Within binary-encounter-Bethe (BEB) theory on G0W0 levels//ωB97X-D3(BJ), gaseous MgF2 (name: magnesium difluoride) (remark: not checked against measurements) is found to have a 15 eV total electron ionisation (EI) cross-section of 0.170 Å², a 20 eV total electron ionisation (EI) cross-section of 1.16 Å², a 30 eV total electron ionisation (EI) cross-section of 2.60 Å², a 50 eV total electron ionisation (EI) cross-section of 4.03 Å², a 70 eV total electron ionisation (EI) cross-section of 4.57 Å² and a 100 eV total electron ionisation (EI) cross-section of 4.76 Å².

Within binary-encounter-Bethe (BEB) theory on G0W0 levels//ωB97X-D3(BJ), gaseous SiOF2 (name: difluorooxosilicon) (remark: not checked against measurements) is found to have a 15 eV total electron ionisation (EI) cross-section of 0.317 Å², a 20 eV total electron ionisation (EI) cross-section of 1.20 Å², a 30 eV total electron ionisation (EI) cross-section of 3.11 Å², a 50 eV total electron ionisation (EI) cross-section of 5.13 Å², a 70 eV total electron ionisation (EI) cross-section of 5.91 Å² and a 100 eV total electron ionisation (EI) cross-section of 6.20 Å².

gaseous AlCl3 (name: aluminium trichloride) was studied in binary-encounter-Bethe (BEB) theory on G0W0 levels//ωB97X-D3(BJ) (remark: not checked against measurements), where its 15 eV total electron ionisation (EI) cross-section equals 1.33 Å², its 20 eV total electron ionisation (EI) cross-section equals 4.56 Å², its 30 eV total electron ionisation (EI) cross-section equals 8.73 Å², its 50 eV total electron ionisation (EI) cross-section equals 11.9 Å², its 70 eV total electron ionisation (EI) cross-section equals 12.3 Å² and its 100 eV total electron ionisation (EI) cross-section equals 11.7 Å².

Within binary-encounter-Bethe (BEB) theory on G0W0 levels//ωB97X-D3(BJ), gaseous [LiF]2 (name: lithium fluoride dimer) (remark: not checked against measurements) is found to have a 15 eV total electron ionisation (EI) cross-section of 0.474 Å², a 20 eV total electron ionisation (EI) cross-section of 1.62 Å², a 30 eV total electron ionisation (EI) cross-section of 3.19 Å², a 50 eV total electron ionisation (EI) cross-section of 4.68 Å², a 70 eV total electron ionisation (EI) cross-section of 5.25 Å² and a 100 eV total electron ionisation (EI) cross-section of 5.45 Å².

gaseous POF3 (name: phosphoryl fluoride) was studied in binary-encounter-Bethe (BEB) theory on G0W0 levels//ωB97X-D3(BJ) (remark: not checked against measurements), where its 15 eV total electron ionisation (EI) cross-section equals 0.123 Å², its 20 eV total electron ionisation (EI) cross-section equals 0.837 Å², its 30 eV total electron ionisation (EI) cross-section equals 2.93 Å², its 50 eV total electron ionisation (EI) cross-section equals 5.36 Å², its 70 eV total electron ionisation (EI) cross-section equals 6.41 Å² and its 100 eV total electron ionisation (EI) cross-section equals 6.91 Å².

gaseous CF3C≡CF (name: tetrafluoropropyne) was studied in binary-encounter-Bethe (BEB) theory on G0W0 levels//ωB97X-D3(BJ) (remark: not checked against measurements), where its 15 eV total electron ionisation (EI) cross-section equals 0.392 Å², its 20 eV total electron ionisation (EI) cross-section equals 1.53 Å², its 30 eV total electron ionisation (EI) cross-section equals 4.28 Å², its 50 eV total electron ionisation (EI) cross-section equals 7.40 Å², its 70 eV total electron ionisation (EI) cross-section equals 8.70 Å² and its 100 eV total electron ionisation (EI) cross-section equals 9.25 Å².

gaseous XeF (name: xenon monofluoride) was studied in binary-encounter-Bethe (BEB) theory on G0W0 levels//ωB97X-D3(BJ) (remark: not checked against measurements), where its 15 eV total electron ionisation (EI) cross-section equals 0.562 Å², its 20 eV total electron ionisation (EI) cross-section equals 1.97 Å², its 30 eV total electron ionisation (EI) cross-section equals 3.90 Å², its 50 eV total electron ionisation (EI) cross-section equals 5.56 Å², its 70 eV total electron ionisation (EI) cross-section equals 5.97 Å² and its 100 eV total electron ionisation (EI) cross-section equals 5.89 Å².

Within binary-encounter-Bethe (BEB) theory on G0W0 levels//ωB97X-D3(BJ), gaseous AsO2Cl (name: chlorodioxoarsenic) (remark: not checked against measurements) is found to have a 15 eV total electron ionisation (EI) cross-section of 0.618 Å², a 20 eV total electron ionisation (EI) cross-section of 2.58 Å², a 30 eV total electron ionisation (EI) cross-section of 5.50 Å², a 50 eV total electron ionisation (EI) cross-section of 8.22 Å², a 70 eV total electron ionisation (EI) cross-section of 8.99 Å² and a 100 eV total electron ionisation (EI) cross-section of 8.98 Å².

Within binary-encounter-Bethe (BEB) theory on G0W0 levels//ωB97X-D3(BJ), gaseous TaF5(NH3) (name: amminepentafluorotantalum) (remark: not checked against measurements) is found to have a 15 eV total electron ionisation (EI) cross-section of 0.0943 Å², a 20 eV total electron ionisation (EI) cross-section of 1.98 Å², a 30 eV total electron ionisation (EI) cross-section of 5.88 Å², a 50 eV total electron ionisation (EI) cross-section of 10.0 Å², a 70 eV total electron ionisation (EI) cross-section of 11.8 Å² and a 100 eV total electron ionisation (EI) cross-section of 12.6 Å².